Ga2GeTe (space group I-42d), (110) surface, 12.6 Å thin film; DFT (r2SCAN); E_vac − E_CBM: 3.99 eV
tin (space group P63/mmc), (0001) surface, d_slab = 15.1 Å, hydrogen termination; DFT (r2SCAN); E_vac − E_CBM: 4.42 eV
FrKCl2 (space group R-3m), (11-20) surface, 7.0 Å film; DFT (PBEsol); E_vac − E_CBM: 1.58 eV
Cd2HgSSe2 (space group P3m1), (11-20) surface, 6.4 Å thin film; HISS; E_vac − E_CBM: 3.97 eV
YScO4 (space group Cm), (010) surface, 8.9 Å film; HISS; E_vac − E_CBM: 1.06 eV
Mg2Zn2Se3Te (space group Cm), (010) surface, 8.3 Å thin film; DFT (LDA); E_vac − E_CBM: 3.98 eV
CsCdAs, thin (100)-oriented layer, thickness: approx. 9 Å, indexing: ordered cell, substitution: P for outermost As; DFT (r2SCAN); E_vac − E_CBM: 2.01 eV
rutile tin dioxide, (101) surface, 8.0 Å thin film; DFT (PBEsol); E_vac − E_CBM: 6.45 eV; vs experiment: SnO2 (P42/mnm): electron affinity 4.3 eV
aluminum sulfide (space group C2/m), (100) surface, 14.9 Å thin film; rev-vdW-DF2; E_vac − E_CBM: 4.59 eV
TiGeO4 (space group C2/m), (110) surface, 3.5 Å film; DFT (PBEsol); E_vac − E_CBM: 4.80 eV
Li2BaSrBi2 (space group P-3m1), (11-20) surface, 4.9 Å thin film; DFT (PBEsol); E_vac − E_CBM: 2.60 eV
Rb2LiAlH6 (space group Fm-3m), (110) surface, 5.6 Å thin film; HISS; E_vac − E_CBM: 1.47 eV
Na3Sr3Sb2Bi, thin (10-10)-oriented layer, thickness: approx. 14 Å, indexing: ordered cell, substitution: Ca for outermost Sr; hybrid DFT (HSE06); E_vac − E_CBM: 2.44 eV
ordered AlP0.5As0.5, thin (110)-oriented layer, approximately 8 Å thick, with N on the outermost As sites; optB88-vdW; E_vac − E_CBM: 4.15 eV
FrTl2Cl3 (space group I4/mmm), (100) surface, 9.4 Å film; rev-vdW-DF2; E_vac − E_CBM: 2.19 eV
InAlNSb (space group P3m1), (11-20) surface, 7.8 Å thin film; hybrid DFT (HSE06) (remark: doubtful: this k-mesh is coarse for a metal); E_vac − E_CBM: 4.52 eV